Calculated properties

InGaSTe (P-3m1, #164); BEEF-vdW (remark: without LO-TO splitting); highest-frequency Γ mode without LO–TO splitting 256 cm⁻¹
In3P2N (Imm2, #44); r²SCAN (remark: without LO-TO splitting); highest-frequency Γ mode without LO–TO splitting 513 cm⁻¹
Pb3CdTe4 (C2/m, #12); GFN1-xTB (tight binding) (remark: without LO-TO splitting); highest-frequency Γ mode without LO–TO splitting 150 cm⁻¹
YMoN3 (Ama2, #40), ε_biax = +1.5% in the (010) plane, all other strains zero; r²SCAN (remark: without LO-TO splitting); highest-frequency Γ mode without LO–TO splitting 917 cm⁻¹
Zr2VC3 (Immm); GGA-PBEsol (remark: without LO-TO splitting); highest-frequency Γ mode without LO–TO splitting 678 cm⁻¹
potassium lanthanum sulfide (R-3m, #166), ε_[1-100] = +1.5%, uniaxial; SOGGA (remark: without LO-TO splitting); highest-frequency Γ mode without LO–TO splitting 236 cm⁻¹
Mg4HfGe3O12 (P-1, #2); r²SCAN (remark: without LO-TO splitting); highest-frequency Γ mode without LO–TO splitting 810 cm⁻¹
fluorite-type cobalt disilicide, shear strain of +4.5% between the [110] and [001] directions; GFN1-xTB (tight binding) (remark: without LO-TO splitting); highest-frequency Γ mode without LO–TO splitting 344 cm⁻¹
Pb3Hg2ZnS6 (P3m1, #156); GGA-PBEsol (remark: without LO-TO splitting); highest-frequency Γ mode without LO–TO splitting 306 cm⁻¹
YNiGa (P63/mmc); PET-OMat-S (machine-learned potential) (remark: without LO-TO splitting); highest-frequency Γ mode without LO–TO splitting 215 cm⁻¹
LaCo2Sn2B (P4/mmm, #123); PET-OMat-S (machine-learned potential) (remark: without LO-TO splitting); highest-frequency Γ mode without LO–TO splitting 390 cm⁻¹
yttrium(III) selenide (C2/m, #12), +3% equibiaxial strain in (001); GGA-PBEsol (remark: without LO-TO splitting); highest-frequency Γ mode without LO–TO splitting 212 cm⁻¹
ScSnTe (P4/nmm); DFT-LDA (remark: without LO-TO splitting); highest-frequency Γ mode without LO–TO splitting 203 cm⁻¹
Pt2P3N (P21, #4), uniaxial [010] strain of -4.5%, laterally clamped; MACE-MPA-0 (machine-learned potential) (remark: without LO-TO splitting); highest-frequency Γ mode without LO–TO splitting 592 cm⁻¹
Ta5Co (Cmmm, #65); HSE (remark: without LO-TO splitting); highest-frequency Γ mode without LO–TO splitting 212 cm⁻¹
ZrVRu2 (P4/mmm, #123); GGA-PBEsol (remark: without LO-TO splitting); highest-frequency Γ mode without LO–TO splitting 291 cm⁻¹
Sc4AlN5 (I4/m, #87); GGA-PBEsol (remark: without LO-TO splitting); highest-frequency Γ mode without LO–TO splitting 593 cm⁻¹
N2S3O (Cc, #9), at 8 GPa; MACE-MPA-0+D3(BJ) (machine-learned potential) (remark: doubtful: it relaxed to a cell whose proportions differ from the given one's by over 8%; without LO-TO splitting); highest-frequency Γ mode without LO–TO splitting 1020 cm⁻¹
Zr8AgAuIn2 (C2/m, #12), +2% equibiaxial strain in (001); r²SCAN (remark: without LO-TO splitting); highest-frequency Γ mode without LO–TO splitting 209 cm⁻¹
Sr3Ti2ZrO9 (P-3m1, #164), ε_biax = +2.4% in the (0001) plane, all other strains zero; GGA-PBEsol (remark: without LO-TO splitting); highest-frequency Γ mode without LO–TO splitting 786 cm⁻¹
CsRbHOCl (P1, #1), ε_biax = +1.5% in the (001) plane, all other strains zero; MACE-MPA-0 (machine-learned potential) (remark: without LO-TO splitting); highest-frequency Γ mode without LO–TO splitting 3690 cm⁻¹
Cd3Se2Te (P3m1, #156), -1.5% equibiaxial strain in (0001); HSE (remark: without LO-TO splitting); highest-frequency Γ mode without LO–TO splitting 199 cm⁻¹
LaBiSc2O6 (R3, #146), lattice fixed to that of LaBiAl2O6; SevenNet-l3i5 (machine-learned potential) (remark: without LO-TO splitting); highest-frequency Γ mode without LO–TO splitting 877 cm⁻¹
BaInAl (I4/mmm); GGA-PBEsol (remark: without LO-TO splitting); highest-frequency Γ mode without LO–TO splitting 206 cm⁻¹